Computed values

Crystal & Space group & Case & Functional & Remark & Result \\
\hline
Mo$_6$WNb & Pmmm & uniaxially strained by +2.4% along [100] & PBE & - & volume 16.3 Å³/atom \\
SnWSe$_4$ & P$\bar{6}$m2 & with the lattice vectors of WSnS$_4$ & rev-vdW-DF2 & without LO-TO splitting & top optical phonon 289 cm-1 \\
AlGa$_6$InN$_8$ & Cm & uniaxially strained by -1.5% along [100] & PBEsol+D3(BJ) & - & hole mass (harmonic mean over directions) 0.550 m_e \\
MoS$_2$ & - & sheet, uniaxial strain ε$_{xx}$ = +0.75%, x ∥ shortest lattice vector & PW91 & - & ionization energy 5.98 eV \\